Computed values

TaZrC₂ (space group P4/mmm, tetragonal), at a (001) biaxial strain of -1.6%; GGA-PBE; lattice constant a 3.193 Å; lattice constant c 4.597 Å
HfSn3C4 (space group P-43m), neutral O interstitial, 32-atom cell; GGA-PBE; largest shift of a host atom 0.482 Å
ZnCdIn4O8 (space group F-43m); r2SCAN meta-GGA (remark: doubtful: it includes the strain energy of another functional's geometry); energy of formation -1.7 eV/atom
AgLiF₄(0 0 1) surface (space group P2₁/c, monoclinic), film thickness 4.0 Å; GGA-PBEsol; ionization energy 8.2 eV
Mo₃Nb₂ (space group C2/m, monoclinic); PET-MAD-S 1.6 (machine-learned potential); volume 17 Å³/atom
AlGa₃N₂P₂ (space group P3m1, trigonal), neutral missing N atom (v_{N}) (next to 4 Ga), 32-atom host supercell, chemical potentials taken from the elemental phases; GGA-PBE (remark: doubtful: it includes the strain energy of another functional's geometry); defect formation energy 1.6 eV
cubic perovskite MoBaO₃, N dopant on an O site (N_{O}), dopant: N, 4.17%; r2SCAN meta-GGA; lattice constant a 4.041 Å; mean distance from the doped site to its 2 nearest neighbours 1.903 Å; change in volume per atom -0.044 %
L10 NiZn (space group P4/mmm), (110) surface, 7.7 Å film; GGA-PBE; density of states within about 0.2 eV of the Fermi level 0.484 states/eV per atom